r2SCAN run on tetragonal Cr₂AgYO₈ [I4̄m2, #119] finished: magnetization M = 0.0 μ_B/atom